| Crystal | System | Theory | Remark | Result |
|---|---|---|---|---|
| polar o-phase (Pca21) Hf<sub>0.5</sub>Zr<sub>0.5</sub>O<sub>2</sub> (101) film with 8 layers of metal ions and vacuum on both sides | P along c, Hf and Zr ordered on alternate planes, 1 NH substituted for as many O per 37 Å² on each face | LDA on r²SCAN+rVV10 geometries | not checked against measurements; includes the effect of the field from its faces' net charge | excess energy normalised to surface area, averaged over both sides, taking the crystal and free NH<sub>3</sub> and H<sub>2</sub>O at 0 K as zero 2.426 J m-2; energy above the monoclinic bulk (space group P21/c), with NH<sub>3</sub> and H<sub>2</sub>O referenced to the free molecules at 0 K 740.0 meV per cation; total-energy change per substitution of NH for O on the bare film, with uptake of NH<sub>3</sub> and release of H<sub>2</sub>O (negative when energetically favoured) 0.851 eV |
| polar o-phase (Pca21) HfO<sub>2</sub> (101) film with 8 layers of metal ions and vacuum on both sides | polar axis: c, adsorbed H<sub>2</sub>O: 5 per face, cell area: 36 Å² | one-shot HSE06 on r²SCAN+rVV10 orbitals and geometries | not checked against measurements; includes the effect of the field from its faces' net charge; it may have no barrier to the lower form; only metastable | surface excess energy per unit area relative to the parent crystal and gaseous H<sub>2</sub>O at 0 K, averaged over both sides -0.380 J m-2; formation energy relative to monoclinic P21/c bulk and gas-phase H<sub>2</sub>O at 0 K -36.2 meV per cation |